Crystal	Space group	Case	Functional	Tensile surface stress averaged over directions [N/m]
LaYCuSi3	Fmmm	(111) facet, CuSi termination above LaY	r²SCAN	0.7